Computed values

[r2SCAN on r2SCAN+rVV10 geometries] bare W(110), surface W atom (bonded to 10 W, and to 2 F of the adsorbate; 0.1 Å above the adsorbate-free surface's top heavy atom) beside reacted NF3 (split into N (on W) and 3 × F (on W)), coverage 0.88 per nm² (remark: other products may be lower): Bader atomic charge q(W) in the electronic ground state = 0.44 e, Bader atomic charge q(W) in the core-hole final state, hole charge counted = -0.07 e
[r2SCAN] 2H-WS2, defect pair of H in an interstitial position and C at the S position, 2H polytype, at the measured lattice, charge -1, atom: W with 1 C at 2.11 Å and 5 S at 2.40 to 2.41 Å, 2.1 Å from the defect: ground-state q_Bader(W) = 1.43 e, W Bader charge variation ΔQ with respect to the perfect lattice = 0.05 e
[r2SCAN] 2H-WSe2 [P63/mmc], N on Se's site, 2H polytype, at the measured lattice, charge -1, atom: W with 1 N at 2.02 Å and 5 Se at 2.54 to 2.55 Å, 2.0 Å from the defect: ground-state q_Bader(W) = 1.32 e, W Bader charge variation ΔQ with respect to the perfect lattice = 0.22 e